{"formula": "TaMn2S6", "sg": "C2/m", "case": "spins ferromagnetic", "xc": "r²SCAN+D3(BJ)", "ΔH_f [eV atom⁻¹]": -0.98}
{"formula": "NaAgIn2Se4", "sg": "Aem2, orthorhombic", "xc": "PET-MAD-S 1.6 (machine-learned potential)", "average volume per atom [Å3/atom]": 29.3}